DFT results

- LaGe [Cmcm]: r²SCAN+rVV10 K0 67 GPa
- Bi6SeO12 [R-3, rhombohedral]: r²SCAN+rVV10 volumetric mass density 8.97 g/cm^3, decomposition energy ΔEd (compound minus competing phases) 92 meV/atom, atomization energy per atom 3.93 eV atom⁻¹